Simulation summary

Within HSE06-D3(BJ)//r²SCAN+rVV10, the reaction As2(g) → As2* (adsorption of a growth species) on clean InAs(001) with the β2(2×4) reconstruction (surface cell area 2.96 nm²) (remark: not checked against measurements) is found to have an adsorption energy E(surface + adsorbate) − E(surface) − E(free adsorbate) of -1.62 eV.
S adsorbed on Cu(100) (1.7 S atoms per nm², energetically preferred site) was studied in BEEF-vdW on rescaled rev-vdW-DF2 geometries (remark: the same calculation in rev-vdW-DF2 missed its lab check on pure metals), where its reaction energy for H2S(g) → S(ads) + H2(g) (negative if exothermic) equals -1.58 eV.
atomic S on the Si/Ti-terminated TiSi(210) surface (axes b < c < a, 1.0 S atoms/nm², most stable site) was studied in rev-vdW-DF2 (remark: this method missed its lab check on pure metals), where its reaction energy for H2S(g) → S(ads) + H2(g) (negative if exothermic) equals -2.06 eV.
one H2O molecule on free-standing monolayer h-BN with a 13-atom hole (the three rings about one B) whose 9 rim atoms each carry one H was studied in RPBE-D3(0) on r²SCAN+rVV10 geometries (remark: r2SCAN+rVV10 missed its lab check on the few such cases measured), where its adsorption energy E_ads in the physisorbed state (negative when bound) equals -0.300 eV.